Computed values

formula; space group; functional; electron occupation of the 4d subshell per niobium atom; centre of gravity of the occupied Nb 4d states with respect to the Fermi energy [eV]; electron occupation of the 3d subshell per chromium atom; centre of gravity of the occupied Cr 3d states with respect to the Fermi energy [eV]; electron occupation of the 3p subshell per aluminum atom; centre of gravity of the occupied Al 3p states with respect to the Fermi energy [eV]
Nb6Cr5Al; Immm; DFT-r2SCAN; 4.3; -2.14; 5.2; -1.47; 2.3; -2.81